Q: What does PBE0-D3(BJ)//ωB97X-D3(BJ) give for the gas-phase protolysis Cu(dmap)2 + N2H4 → Cu(NH2NH)(dmap) + Hdmap (Hdmap: 1-dimethylamino-2-propanol, dmap: 1-dimethylamino-2-propoxide) (remark: the same calculation in ωB97M-V missed its lab check on transition metals' reaction enthalpies)?
A: The reaction enthalpy ΔH_r (298 K) is 90.7 kJ mol⁻¹.

Q: What does ωB97X-D3(BJ) give for the first-order saddle point on the gas-phase ligand-exchange pathway from MoO2(CH3)Cl + Al(CH3)3 to MoO2(CH3)2 + Al(CH3)2Cl (singlet PES)?
A: The magnitude of the imaginary wavenumber is 69 1/cm and the sum of Hirshfeld charges on the atoms of the first reactant is -0.11 e.

Task: estimate the PW6B95-D3(BJ)//ωB97X-D3(BJ) result for the gas-phase ligand-exchange reaction AlH2Cl + SiH4 → AlH3 + SiH3Cl (remark: not checked against measurements; the saddle lies below the separated products).
Answer: enthalpy of the singlet transition state relative to the separated reactants at 298 K 68.6 kJ mol⁻¹

Q: What does r2SCAN give for the H interstitial next to a Zr-for-Al substitution (H(i)–Zr(Al)) in α-Al2O3 in R-3c (most favourable atomic arrangement for each defect charge) (remark: the pair may not be bound; not checked against measurements)?
A: The relaxation volume in charge state +2 with the Fermi level at the valence band maximum is 17.0 Å^3, the relaxation volume (charge state +2, electron reservoir at the CBM) is 32.9 Å^3, the ∂E^f/∂ε_biax, (001) plane, tensile ε > 0, q = +2, E_F = VBM is -163 meV/%, the dE_f/dε for uniaxial stress ∥ [100] (ε > 0 in tension, q = +2, E_F = E_VBM, min. over orientations) is -85 meV/% and the strain coefficient of the formation energy (tension positive) for uniaxial loading along [100] with free lateral relaxation, most positive over orientations, charge +2, Fermi level at E_V is -7 meV/%.